Simulation summary

- Lu2SnN in R-3m, no. 166: DFT (PBEsol) in-plane ρλ product 15.50 10⁻¹⁶ Ω m², ν (Hill average) 0.239, isotropic aggregate VP 4.340 km s⁻¹, transverse sound velocity vt of the polycrystalline aggregate 2.542 km s⁻¹, θD from the mean sound velocity 317.2 K
- TiPtRhZn in I-4m2, no. 119: DFT (PBEsol) (remark: doubtful: two programs disagree under PBEsol) in-plane ρλ product 35.85 10⁻¹⁶ Ω m²
- NiAs-type TiAs in P63/mmc, at 8 GPa: DFT (PBEsol) in-plane ρλ product 16.14 10⁻¹⁶ Ω m², c-axis resistivity–mean free path product 8.576 10⁻¹⁶ Ω m²
- Hf2GaN in R-3m, no. 166: BEEF-vdW in-plane ρλ product 15.69 10⁻¹⁶ Ω m², c-axis resistivity–mean free path product 15.73 10⁻¹⁶ Ω m²
- YPd3P in I4mm: DFT (PBEsol) in-plane ρλ product 13.44 10⁻¹⁶ Ω m², c-axis resistivity–mean free path product 15.09 10⁻¹⁶ Ω m², ν (Hill average) 0.356, isotropic aggregate VP 5.010 km s⁻¹, transverse sound velocity vt of the polycrystalline aggregate 2.371 km s⁻¹, θD from the mean sound velocity 309.9 K
- RhPt in R-3m, no. 166: rVV10 in-plane ρλ product 3.695 10⁻¹⁶ Ω m², c-axis resistivity–mean free path product 3.637 10⁻¹⁶ Ω m²
- Mo2CGe in R3m, on the lattice of V2CGe: DFT (r2SCAN) in-plane ρλ product 7.201 10⁻¹⁶ Ω m², c-axis resistivity–mean free path product 10.09 10⁻¹⁶ Ω m²
- Sc2PdRh in P4/mmm: DFT (r2SCAN) in-plane ρλ product 13.82 10⁻¹⁶ Ω m², c-axis resistivity–mean free path product 7.917 10⁻¹⁶ Ω m²
- ordered ZrZnGa0.5Al0.5 in P-6m2, no. 187: DFT (PBEsol) in-plane ρλ product 28.85 10⁻¹⁶ Ω m², c-axis resistivity–mean free path product 10.12 10⁻¹⁶ Ω m², ν (Hill average) 0.212, isotropic aggregate VP 5.910 km s⁻¹, transverse sound velocity vt of the polycrystalline aggregate 3.572 km s⁻¹, θD from the mean sound velocity 458.2 K
- Nb, +1.5% uniaxial strain along [001]: vdW-DF2 in-plane ρλ product 4.096 10⁻¹⁶ Ω m², c-axis resistivity–mean free path product 4.174 10⁻¹⁶ Ω m², strain energy 1.700 meV/atom, uniaxial stress (tension positive) 1.867 GPa
- VPdGa2 in P4/mmm, no. 123, on the lattice of VNiGa2: DFT (PBEsol) in-plane ρλ product 12.85 10⁻¹⁶ Ω m², c-axis resistivity–mean free path product 8.843 10⁻¹⁶ Ω m²
- Mo2CuRh in I4/mmm, no. 139: DFT (r2SCAN) in-plane ρλ product 6.332 10⁻¹⁶ Ω m², c-axis resistivity–mean free path product 9.037 10⁻¹⁶ Ω m²
- ScZn2Al in P4/mmm, no. 123, on the lattice of ScZn2Ga: DFT (r2SCAN) in-plane ρλ product 9.304 10⁻¹⁶ Ω m², c-axis resistivity–mean free path product 8.358 10⁻¹⁶ Ω m²
- Mg2ZrIn in P4/mmm, no. 123: DFT (r2SCAN) in-plane ρλ product 18.84 10⁻¹⁶ Ω m², c-axis resistivity–mean free path product 17.44 10⁻¹⁶ Ω m²
- Au in Fm-3m, +0.75% uniaxial strain along [111]: DFT (PBEsol) in-plane ρλ product 8.301 10⁻¹⁶ Ω m², c-axis resistivity–mean free path product 8.464 10⁻¹⁶ Ω m², strain energy 0.071 meV/atom, uniaxial stress (tension positive) 0.410 GPa
- Sr2PdZn in R3m, no. 160: DFT (PBEsol) in-plane ρλ product 19.58 10⁻¹⁶ Ω m², c-axis resistivity–mean free path product 18.70 10⁻¹⁶ Ω m², ν (Hill average) 0.325, isotropic aggregate VP 2.960 km s⁻¹, transverse sound velocity vt of the polycrystalline aggregate 1.506 km s⁻¹, θD from the mean sound velocity 158.2 K
- Pt2CdCu in P4mm, no. 99, on the lattice of Pt2AuCu: DFT (r2SCAN) in-plane ρλ product 7.343 10⁻¹⁶ Ω m², c-axis resistivity–mean free path product 11.95 10⁻¹⁶ Ω m²
- GaP in I4mm, no. 107: DFT (PBEsol) in-plane ρλ product 8.450 10⁻¹⁶ Ω m², c-axis resistivity–mean free path product 23.06 10⁻¹⁶ Ω m²
- Mo4WRu in P4/mmm, no. 123: DFT (PBEsol) in-plane ρλ product 7.605 10⁻¹⁶ Ω m², c-axis resistivity–mean free path product 12.95 10⁻¹⁶ Ω m², ν (Hill average) 0.329, isotropic aggregate VP 6.000 km s⁻¹, transverse sound velocity vt of the polycrystalline aggregate 3.031 km s⁻¹, θD from the mean sound velocity 409.0 K